First-principles data

Within revPBE, TaVO₅ [Cmmm] is found to have a density of states within about 0.4 eV of the Fermi level of 0.150 states/eV per atom.
Within DFT-PBE, ZrFe₆Si₆ [Cmmm] (+2.25% uniaxial strain along [1-100], other dimensions held) (remark: doubtful) is found to have a density of states within about 0.4 eV of the Fermi level of 0.834 states/eV per atom, a largest spin moment on one atom of 1.438 μB, an energy relative to the unstrained cell of 6.124 meV/atom and a uniaxial stress, positive in tension of 6.864 GPa.
MoSb₂ [Pnnm] was studied in optB86b-vdW, where its density of states within about 0.4 eV of the Fermi level equals 0.872 states/eV per atom.
Within DFT-PBE, TaNbW₂Se₈ [P6̄m2] is found to have a density of states within about 0.4 eV of the Fermi level of 0.371 states/eV per atom.